DFT results

Compound  Space group  Case  experiment  Functional  ΔH_f [eV/atom]
Ba2LaBiO6  I4/m  -  -  HSE06 hybrid DFT  -2.39
NaSnBi  P63mc  -  -  r2SCAN meta-GGA  -0.24
Rb4ZnFe2GeS8  P2  -  -  r2SCAN meta-GGA  -0.98
Mn2TlSbSe  I4mm  -  -  r2SCAN meta-GGA  -0.46
γ-Sr2GeSe4  -  -  -  DFT (PBE)  -1.31
Mn3SiN4  I-42m  -  -  r2SCAN meta-GGA  -0.71
BOF  P63/m  -  B3O3F3 (phase not stated): formation enthalpy -2454 kJ/mol, or -2.826 eV/atom (298.15 K, solution calorimetry)  r2SCAN+rVV10  -2.75
2H-caesium nickel fluoride  -  -  -  r2SCAN+rVV10  -2.62
Pd3PbBiS2  R-3m  -  -  r2SCAN meta-GGA  -0.41
KClO4 (perchlorate of potash)  F-43m  -  KClO4 (orthorhombic, Pnma): formation enthalpy -433.5 kJ/mol (298 K)  DFT (PBE)  -0.60
Y3UOs4  Im-3m  -  -  r2SCAN meta-GGA  -0.12
W3Pt  P63/mmc  -  -  r2SCAN meta-GGA  0.09
K2ZrO3  C2/m  -  -  r2SCAN meta-GGA  -2.69
Rb6K2Pd3Sb8  C2/m  -  -  r2SCAN+rVV10  -0.54
TiMnIr2  Fm-3m  -  -  r2SCAN meta-GGA  -0.78
ScRuGe  P-62m  -  -  r2SCAN meta-GGA  -0.85
Ag2RuAsO6  P1  -  -  r2SCAN meta-GGA  -0.89
Rb2CrBrCl3  Aea2  -  -  r2SCAN+U+rVV10  -1.83
La2Pt3Al  R-3m  -  -  DFT (PBE)  -1.05
Zr5Ge3  P63/mcm  NSP calculation  -  r2SCAN meta-GGA  -0.87
CuMo3Se4  P-1  -  -  r2SCAN+rVV10  -0.50
LaThBr  P-3m1  -  -  r2SCAN+rVV10  -0.91
KMgH9C2O10  P-1  -  -  PBE0  -1.43
CaNi2CoO6  C2/m  -  -  r2SCAN meta-GGA  -1.60